Simulation summary

With HSE06, we obtain for an Y atom occupying a Hf lattice site in monoclinic HfO2 (charge +1, spin 1, about C1 symmetry, nucleus: O with 2 Hf at 2.14 to 2.17 Å and 1 Y at 2.36 Å, with the most spin) (remark: a lower, rearranged state exists) an isotropic hyperfine interaction with the oxygen-17 nucleus of -22.0 MHz, an anisotropic ¹⁷O hyperfine coupling constant b (A∥ = a + 2b) of -60.4 MHz, an electric quadrupole interaction constant eQV_zz/h of O-17 of -14.5 MHz, an asymmetry parameter of the electric-field-gradient (EFG) tensor of 0.29, a site spin magnetisation (Voronoi-cell integration) of 0.814 electrons and an atomic s spin population ρ_s (PAW sphere) of 0.011 electrons.
With DD-PBE0 on HSE06 geometries, we obtain for interstitial Al in α-Al2O3 (R-3c) (charge 0, spin 1/2, about C3 symmetry, nucleus: O with 4 Al at 1.83 to 2.02 Å, 3.67 Å from the atom with the most spin, mean of 3 alike) (remark: the state is in doubt) an isotropic hyperfine interaction with the oxygen-17 nucleus of -4.04 MHz, an anisotropic ¹⁷O hyperfine coupling constant b (A∥ = a + 2b) of -0.38 MHz, an electric quadrupole interaction constant eQV_zz/h of O-17 of 2.04 MHz and a site spin magnetisation (Voronoi-cell integration) of 0.002 electrons.